According to r2SCAN+rVV10, a Cu$_2$GeSe$_3$(010) [Cc]/GaAs(110) [F$\bar{4}$3m] stack has a work of separation of 1.43 J/m², a shortest distance across of 2.34 Å and an interface dipole of 0.409 eV.

According to r2SCAN+rVV10, a Mg(0001) [P6$_3$/mmc]/Mg$_2$Sn(111) [Fm$\bar{3}$m] stack (remark: this method failed a lab check: work of separation) has a work of separation of 0.749 J/m².

At the r2SCAN+rVV10 level, an AlInN$_2$(010) [Pmc2$_1$] [wurtzite (10-10)]/InGaN$_2$(010) [Pmc2$_1$] [wurtzite (10-10)] stack shows a work of separation of 3.67 J/m², a shortest distance across of 2.16 Å and an interface dipole of -0.105 eV.

At the r2SCAN+rVV10 level, a Sc$_2$O$_2$S(0001) [P6$_3$/mmc]/RbNdSe$_2$(10$\bar{1}$4) [R$\bar{3}$m] stack shows a work of separation of 0.560 J/m², a shortest distance across of 2.34 Å and an interface dipole of 0.329 eV.